Computed values

[r²SCAN] SrPuN2 [P63/mmc]: E_VBM − E_VBM(opposite spin) = 1.03 eV, opposite-spin conduction band edge above the CBM = 0.49 eV
[r2SCAN+U+rVV10] CsWBr₆ [R3m, no. 160]: E_VBM − E_VBM(opposite spin) = 0.22 eV, opposite-spin conduction band edge above the CBM = 0.69 eV
[r²SCAN] Ra2GdSbO6 [Fm-3m]: E_VBM − E_VBM(opposite spin) = 0.00 eV, opposite-spin conduction band edge above the CBM = 0.19 eV
[r²SCAN] Ag3Zn2F8 [C2/m]: E_VBM − E_VBM(opposite spin) = 0.04 eV, opposite-spin conduction band edge above the CBM = 1.75 eV
[r2SCAN+rVV10] Tl₃U₂NpSe₆ [C2/m, no. 12]: E_VBM − E_VBM(opposite spin) = 1.38 eV, opposite-spin conduction band edge above the CBM = 0.43 eV
[r2SCAN+U] Rb₂CeCuF₈ [P1̄, no. 2]: E_VBM − E_VBM(opposite spin) = 0.35 eV, opposite-spin conduction band edge above the CBM = 0.01 eV
[r2SCAN+U] TlMg₄Mn₆O₁₅ [R32, no. 155]: E_VBM − E_VBM(opposite spin) = 1.41 eV, opposite-spin conduction band edge above the CBM = 1.28 eV
[r2SCAN+rVV10] Na₄Ac₃NpS₈ [R3̄m, no. 166]: E_VBM − E_VBM(opposite spin) = 1.62 eV, opposite-spin conduction band edge above the CBM = 0.17 eV
[r2SCAN+U+rVV10] CrBr₃ [R3̄, no. 148]: E_VBM − E_VBM(opposite spin) = 0.22 eV, opposite-spin conduction band edge above the CBM = 1.27 eV
[r2SCAN+U] GaPuO₃ [Pnma, no. 62]: E_VBM − E_VBM(opposite spin) = 2.71 eV, opposite-spin conduction band edge above the CBM = 0.53 eV
[r2SCAN+U] V3O7 [C2/c]: E_VBM − E_VBM(opposite spin) = 1.20 eV, opposite-spin conduction band edge above the CBM = 0.32 eV
[r2SCAN+U] CoFeCrO₄ [P4₁22, no. 91]: E_VBM − E_VBM(opposite spin) = 0.21 eV, opposite-spin conduction band edge above the CBM = 1.11 eV
[r2SCAN+rVV10] Tl2UPu2S6 [C2/m]: E_VBM − E_VBM(opposite spin) = 1.47 eV, opposite-spin conduction band edge above the CBM = 0.77 eV
[r²SCAN] Na₆Hg₃F₁₄ [P3, no. 143]: E_VBM − E_VBM(opposite spin) = 0.01 eV, opposite-spin conduction band edge above the CBM = 2.86 eV
[r2SCAN+U+rVV10] NH4NiPO4·6H2O [Pmn21]: E_VBM − E_VBM(opposite spin) = 0.26 eV, opposite-spin conduction band edge above the CBM = 0.25 eV
[r2SCAN+U+rVV10] Cs4CoCl6 [Cc]: E_VBM − E_VBM(opposite spin) = 0.01 eV, opposite-spin conduction band edge above the CBM = 1.36 eV